First-principles data

We ran HSE06 on hafnium replacing aluminum next to silicon replacing aluminum in AlN (aluminum nitride) (charge -1, spin 1/2, about Cs symmetry, nucleus: N with 3 Al at 1.86 to 1.89 Å and 1 Hf at 2.11 Å, 2.11 Å from the atom with the most spin, mean of 2 alike) and found that its ¹⁴N principal hyperfine coupling constant (smallest in magnitude) is 0.18 MHz, its ¹⁴N A-tensor eigenvalue of intermediate magnitude is 0.42 MHz, its principal ¹⁴N hyperfine coupling constant of largest magnitude is 4.58 MHz and its part of the ¹⁴N hyperfine constant a_iso due to core-electron spin polarization is -0.91 MHz.